1. bare monoclinic ZrO2(001), surface Zr atom (bonded to 6 O, and to S of the adsorbate; 1.1 Å below the adsorbate-free surface's top heavy atom) beside reacted EtSH (split into C2H5S (on Zr) and H (on O)), coverage 0.93 per nm²: r2SCAN ΔSCF on r2SCAN+rVV10 geometries (remark: its lab check passed, but had no case like this; the surface is metastable, as it has a lower form; its calibration, in a metal, may not carry over; other products may be lower; less sure for a transition metal in a compound) BE(Zr 3d5/2) relative to E_vac of the surface prior to adsorption (single-line experimental calibration) 187.36 eV